HSE06 run on Zr4Ir4Si3Ge in Pm, -1.5% uniaxial strain along [100] finished: D(E) averaged from about 0.4 eV below to about 0.4 eV above EF = 0.424 states/eV per atom, E_strain = 3.246 meV atom⁻¹, uniaxial tensile stress (negative in compression) = -4.248 GPa
WC run on Ni3IrGe2 in P3m1 finished: D(E) averaged from about 0.4 eV below to about 0.4 eV above EF = 0.607 states/eV per atom
r²SCAN run on AlCo6Mg5 in Immm finished: D(E) averaged from about 0.4 eV below to about 0.4 eV above EF = 0.547 states/eV per atom, spin polarization near the Fermi level = -38.04 %, VRH shear modulus G = 46.23 GPa, Young's modulus (Voigt–Reuss–Hill average) = 116.8 GPa, largest local magnetic moment (spin contribution) = 1.638 μB, VRH Poisson's ratio = 0.263
HSE06 run on Ni5AgCu4Sn2 in Cm finished: D(E) averaged from about 0.4 eV below to about 0.4 eV above EF = 0.341 states/eV per atom
r²SCAN run on Al3IrNb2 in P6_3/mmc finished: D(E) averaged from about 0.4 eV below to about 0.4 eV above EF = 0.511 states/eV per atom
HSE03 run on Ni3Fe8Mn in Pmmm, pressure: 10 GPa finished: D(E) averaged from about 0.4 eV below to about 0.4 eV above EF = 0.300 states/eV per atom, spin polarization near the Fermi level = -18.99 %, largest local magnetic moment (spin contribution) = 3.835 μB
PBEsol run on Mo12Al3Ir in Fm-3, on the lattice of Mo12Co3Ir finished: D(E) averaged from about 0.4 eV below to about 0.4 eV above EF = 0.673 states/eV per atom
PBEsol run on MnAg3 in P4/mmm, +3.6% shear strain between [110] and [001] finished: D(E) averaged from about 0.4 eV below to about 0.4 eV above EF = 0.588 states/eV per atom, largest local magnetic moment (spin contribution) = 4.018 μB, E_strain = 4.018 meV atom⁻¹, stress in shear = 2.132 GPa
PBEsol run on Mo2W4Nb5Ta in I4mm finished: D(E) averaged from about 0.4 eV below to about 0.4 eV above EF = 0.705 states/eV per atom
r²SCAN run on FeSbO4 in I4_1md, in the unit cell of FeBiO4 (remark: doubtful: a missing or small moment may come from starting with too little spin, or none) finished: D(E) averaged from about 0.4 eV below to about 0.4 eV above EF = 0.335 states/eV per atom, largest local magnetic moment (spin contribution) = 3.135 μB
OFR2 run on G-phase Al12Mn finished: D(E) averaged from about 0.4 eV below to about 0.4 eV above EF = 0.292 states/eV per atom
PBEsol run on Al6Rh2NiCo2Ru in Pmm2 finished: D(E) averaged from about 0.4 eV below to about 0.4 eV above EF = 0.358 states/eV per atom